DFT results

Task: estimate the r²SCAN result for Pt9AgSn2 in P4/mmm.
Answer: ε2^inter(0.5 eV) 46, ε2^inter(0.75 eV) 46, ε2^inter(1 eV) 32, ε2^inter(1.25 eV) 31, ε2^inter(1.5 eV) 46 and ε2^inter(2 eV) 35

Q: What does r²SCAN give for Pt2PdMg3Sc3 in P-62m?
A: The ε2^inter(3 eV) is 8.4 and the ε2^inter(5 eV) is 6.3.

Q: What does r²SCAN give for MoRh2 in Pnma?
A: The ε2^inter(0.5 eV) is 118, the ε2^inter(0.75 eV) is 78, the ε2^inter(1 eV) is 55, the ε2^inter(1.25 eV) is 52, the ε2^inter(1.5 eV) is 55 and the ε2^inter(2 eV) is 51.

Task: estimate the r²SCAN result for PtRu5Ta6 in Immm.
Answer: ε2^inter(0.5 eV) 98, ε2^inter(0.75 eV) 48, ε2^inter(1 eV) 25, ε2^inter(1.25 eV) 17, ε2^inter(1.5 eV) 18 and ε2^inter(2 eV) 25

Q: What does r²SCAN give for Zn3Rh4Hf in R-3m?
A: The ε2^inter(0.5 eV) is 51, the ε2^inter(0.75 eV) is 27, the ε2^inter(1 eV) is 22, the ε2^inter(1.25 eV) is 23, the ε2^inter(1.5 eV) is 21 and the ε2^inter(2 eV) is 21.

Q: What does r²SCAN give for Sc6ZnAs2 in P-62m?
A: The ε2^inter(0.5 eV) is 25, the ε2^inter(0.75 eV) is 19, the ε2^inter(1 eV) is 20, the ε2^inter(1.25 eV) is 21, the ε2^inter(1.5 eV) is 22 and the ε2^inter(2 eV) is 15.

Q: What does r²SCAN give for AuBi2O5 in P4/ncc?
A: The ε2^inter(3 eV) is 2.5 and the ε2^inter(5 eV) is 9.3.

Task: estimate the r²SCAN result for ZnRh2Ti2 in Immm.
Answer: ε2^inter(3 eV) 25 and ε2^inter(5 eV) 11

Q: What does r²SCAN give for AlZn2BaSi in I4mm?
A: The ε2^inter(0.5 eV) is 28, the ε2^inter(0.75 eV) is 31, the ε2^inter(1 eV) is 19, the ε2^inter(1.25 eV) is 15, the ε2^inter(1.5 eV) is 18 and the ε2^inter(2 eV) is 19.

Task: estimate the r²SCAN result for Al2YbSi2 in P-3m1.
Answer: ε2^inter(3 eV) 23 and ε2^inter(5 eV) 12

Task: estimate the r²SCAN result for BiNi4Sb12 in Im-3.
Answer: ε2^inter(0.5 eV) 130, ε2^inter(0.75 eV) 61, ε2^inter(1 eV) 38, ε2^inter(1.25 eV) 32, ε2^inter(1.5 eV) 35 and ε2^inter(2 eV) 28

Q: What does r²SCAN give for Rh2HfSc in P4/mmm?
A: The ε2^inter(3 eV) is 7.4 and the ε2^inter(5 eV) is 13.

Task: estimate the r²SCAN result for Y5Ru4In in P4/mmm.
Answer: ε2^inter(0.5 eV) 38, ε2^inter(0.75 eV) 13, ε2^inter(1 eV) 9.2, ε2^inter(1.25 eV) 18, ε2^inter(1.5 eV) 16 and ε2^inter(2 eV) 13

Q: What does r²SCAN give for HfCoAl in P-62m?
A: The ε2^inter(0.5 eV) is 33, the ε2^inter(0.75 eV) is 21, the ε2^inter(1 eV) is 23, the ε2^inter(1.25 eV) is 21, the ε2^inter(1.5 eV) is 29 and the ε2^inter(2 eV) is 29.

Q: What does r²SCAN give for AuRhZr in I4mm?
A: The ε2^inter(0.5 eV) is 55, the ε2^inter(0.75 eV) is 43, the ε2^inter(1 eV) is 27, the ε2^inter(1.25 eV) is 13, the ε2^inter(1.5 eV) is 7.1 and the ε2^inter(2 eV) is 11.

Task: estimate the r²SCAN result for Al11IrLa in C2/m.
Answer: ε2^inter(3 eV) 16 and ε2^inter(5 eV) 6.3

Task: estimate the r²SCAN result for IrSc2Si in Amm2.
Answer: ε2^inter(3 eV) 11 and ε2^inter(5 eV) 6.5

Task: estimate the r²SCAN result for Ca3LaPd2 in Pmc21.
Answer: ε2^inter(3 eV) 6.8 and ε2^inter(5 eV) 4.7

Task: estimate the r2SCAN+rVV10 result for SnAg6Te4 in Fmm2.
Answer: ε2^inter(0.5 eV) 1.5, ε2^inter(0.75 eV) 2.8, ε2^inter(1 eV) 4.2, ε2^inter(1.25 eV) 8.0, ε2^inter(1.5 eV) 11 and ε2^inter(2 eV) 17

Task: estimate the r²SCAN result for CuPd5Ti2 in I4/mmm.
Answer: ε2^inter(0.5 eV) 29, ε2^inter(0.75 eV) 23, ε2^inter(1 eV) 26, ε2^inter(1.25 eV) 32, ε2^inter(1.5 eV) 42 and ε2^inter(2 eV) 45

Q: What does r²SCAN give for Ru3NiAs4 in Pm?
A: The ε2^inter(0.5 eV) is 27, the ε2^inter(0.75 eV) is 30, the ε2^inter(1 eV) is 30, the ε2^inter(1.25 eV) is 25, the ε2^inter(1.5 eV) is 21 and the ε2^inter(2 eV) is 20.

Q: What does r²SCAN give for CuBaGe in Pnma?
A: The ε2^inter(0.5 eV) is 14, the ε2^inter(0.75 eV) is 14, the ε2^inter(1 eV) is 19, the ε2^inter(1.25 eV) is 13, the ε2^inter(1.5 eV) is 12 and the ε2^inter(2 eV) is 13.

Q: What does r²SCAN give for Zn3Ga3Al in R-3?
A: The ε2^inter(3 eV) is 6.8 and the ε2^inter(5 eV) is 1.1.

Task: estimate the r²SCAN result for Ir3Zr2Ge in R-3m.
Answer: ε2^inter(3 eV) 16 and ε2^inter(5 eV) 9.9